DFT results

| Formula | Symmetry | System | Functional | Remark | Result |
|---|---|---|---|---|---|
| Hf4AuC2S | P-6m2 | - | PBEsol | - | heat of formation -1.09 eV atom⁻¹ |
| Al5N2P2As | Imm2 | - | HSE06 | - | calculated Eg 1.83 eV |
| Ta2CdO6 | C2/m | - | SevenNet-l3i5 (machine-learned potential) | without LO-TO splitting | ω_max(Γ) 817 cm-1 |
| PdV2CaO8 | P-3 | - | r²SCAN+D3(BJ)-ATM | - | calculated minimum direct band gap 2.320 eV |
| Al2Ga2InAs5 | R3m | - | PBE0 | - | calculated minimum direct band gap 1.856 eV |
| W6AlGe | Pm-3 | - | MACE-MPA-0 (machine-learned potential) | - | polycrystalline longitudinal sound velocity 5.426 km s⁻¹; transverse elastic wave velocity in the polycrystal 2.697 km s⁻¹; θD^el 362.4 K |
| TaS2H | R3m | - | r²SCAN+D3(BJ) | - | heat of formation -1.07 eV atom⁻¹ |
| SnHgAg2Se2S2 | C2 | - | r2SCAN | - | atomic volume 26.3 Å3/atom |
| AlGaN2 | P-4m2 | under biaxial strain of +1.6% in the (001) plane | PBEsol | - | calculated Eg 2.60 eV |
| Fr2CdH4 | I4/mmm | +5.4% shear strain between [001] and [110] | PBEsol | doubtful: two programs disagree under PBEsol | min. optical phonon freq. at Γ (imag. as negative) -59.13 cm-1 |
| W2BiAgO8 | P-1 | - | PBEsol | - | min. optical phonon freq. at Γ (imag. as negative) 23.15 cm-1; average high-frequency dielectric constant 6.239; direction-averaged n(0) 2.498 |
| Al4PtIr | C2/m | - | r2SCAN | - | DOS within ~0.2 eV of EF 0.240 states/eV per atom; direction-averaged ωp 4.255 eV; direction-averaged ρλ 20.09 10⁻¹⁶ Ω m² |
| InPt2CdBa | F222 | - | HSE06 | - | min. optical phonon freq. at Γ (imag. as negative) 71.93 cm-1 |
| Nb2LiNaS4 | P-3m1 | - | r2SCAN | - | harmonic mean of the directional hole effective masses 0.590 m_e |
| Al3In2N2Sb3 | R3m | - | r2SCAN | without LO-TO splitting | ω_max(Γ) 695 cm-1 |
| CsAgAsCl6 | C2 | - | SCAN+rVV10 | doubtful: the average over energy may be far from the value at the Fermi level itself, and can even change the other way | DOS within ~0.2 eV of EF 0.579 states/eV per atom |
| Li2RaSiS4 | I-42m | - | DD-RSH-CAM | - | calculated Eg 4.65 eV |
| TlRb2CO3F | P21/m | - | LDA | - | heat of formation -2.03 eV atom⁻¹ |
| AgAu4Ni | P4/mmm | - | EAM (force field) | - | G_VRH 33.40 GPa; E_Hill 93.06 GPa; elastic stiffness constant C11 204.1 GPa; elastic stiffness constant C12 107.7 GPa; elastic stiffness constant C13 133.7 GPa; elastic stiffness constant C33 155.8 GPa |
| Al4Ga2N5P | P3m1 | - | r2SCAN | - | DOS within ~0.4 eV of EF 0.043 states/eV per atom |
| RuSi | Pnma | - | PBEsol+DMFT | - | maximum PM-phase persistent d-shell moment 0.117 Bohr magnetons; maximum equal-time d-shell moment 1.436 Bohr magnetons; quasiparticle mass renormalisation 1.148 |
| InNiAu2 | I4/mmm | same cell size and shape as Au2AgIn | r2SCAN | - | DOS within ~0.2 eV of EF 0.546 states/eV per atom; Fermi-surface average of vF 7.283 10⁵ m/s; largest on-site spin moment 0.000 Bohr magnetons |
| Be2Rb2BrCl5 | Cm | - | PBEsol | - | harmonic mean of the directional hole effective masses 1.857 m_e; highest Gamma-point phonon wavenumber of the calculated cell 629.3 cm-1; ΔE_mix vs. Cmc21 RbBeCl3 and Cmc21 RbBeBr3 4.251 meV atom⁻¹ |
| B3PAsSb | P3m1 | under biaxial strain of -0.75% in the (0001) plane | PET-MAD-S 1.6 (machine-learned potential) | - | atomic volume 14.2 Å3/atom |